DFT results

According to PBE+D3(BJ), a two-dimensional structure of ordered Mg0.5Cd0.5Cl2 has an electron affinity of 3.47 eV.

At the PBE level, trigonal Li2Pb2Mg2O5 [No. 164] (remark: doubtful) shows an electron effective mass m* of 0.48 m_e.

According to PBEsol, antiperovskite Cr3PtN (+3.6% isotropic strain within the (111) plane) has a net spin moment of 0.31 μ_B/atom.

According to PET-OMat-S (machine-learned potential), ZrNb3Si4 [Pm] has a heat of formation of -0.66 eV/atom.

At the PET-OMat-S (machine-learned potential) level, Fe2Co3Ni3 [R-3m] (remark: without LO-TO splitting) shows a highest optical phonon frequency at Γ of 247 cm^-1.

According to SevenNet-l3i5 (machine-learned potential), orthorhombic Pb2Si2CGe3 [No. 35] has a bulk modulus of 57 GPa.

According to MACE-MPA-0 (machine-learned potential), tetragonal CoCu [No. 141] has a mean atomic volume of 11.5 A^3/atom.

At the HSE06 level, BaSrHfTiO6 [P4/nmm] (remark: doubtful: it includes the strain energy of another functional's geometry) shows a total-energy difference E − E(ordered F-43m) of 11.50 meV/atom.

According to rSCAN, rhombohedral Rb2SeCl3I3 [No. 160] (P = 2 GPa) has a computed bandgap of 1.19 eV.

According to revPBE+D3(BJ), orthorhombic CsPbI2Br [No. 47] (input space group Pmmm, No. 47) has a heat of formation of -1.61 eV/atom.

According to MACE-MPA-0 (machine-learned potential), Mg3Zn5O8 [Pm] has a heat of formation of -2.02 eV/atom.

At the PET-OMat-S (machine-learned potential) level, TiNiCuAl [P4mm] shows a stiffness matrix element C44 of 90.02 GPa and a ν_VRH of 0.393.

According to HSE06, W2SSe3 [P3m1] (-0.75% uniaxial strain along [1-100]) has a computed bandgap of 1.40 eV.

According to PBE, Sr4Fe3Au6In13 [P-6m2] has a unit cell dimension a of 12.87 Å and a lattice parameter c of 4.372 Å.

At the PBEsol level, monoclinic ordered Zr0.25Ti0.75Si [No. 6] (+1.2% isotropic strain within the (001) plane) shows a mean atomic volume of 15.5 A^3/atom.

Measurements on BiAsO4 (phase not stated) find a formation enthalpy of -795.21 kJ/mol (298.15 K). According to SevenNet-0 (machine-learned potential), BiAsO4 [P21/c] has a heat of formation of -1.34 eV/atom.